Crystal  Space group  Theory  Result
orthorhombic ZrTi3Zn  Cmcm, orthorhombic  DFT-r2SCAN  EFG tensor eigenvalue V_zz for Zr 0.97 ×10²¹ V/m²; (V_xx − V_yy)/V_zz at the Zr site 0.07; magnitude of the Zr quadrupole coupling constant 4.14 MHz; highest pure quadrupole resonance frequency of zirconium 1.24 MHz; EFG tensor eigenvalue V_zz for Zn 1.41 ×10²¹ V/m²; (V_xx − V_yy)/V_zz at the Zn site 0.28
BaCa2V2O8  R-3m  DFT-r2SCAN  EFG tensor eigenvalue V_zz for Ba -25.3 ×10²¹ V/m²; (V_xx − V_yy)/V_zz at the Ba site 0.00; magnitude of the Ba quadrupole coupling constant 144 MHz; highest pure quadrupole resonance frequency of barium 72.1 MHz; EFG tensor eigenvalue V_zz for Ca -4.03 ×10²¹ V/m²; (V_xx − V_yy)/V_zz at the Ca site 0.00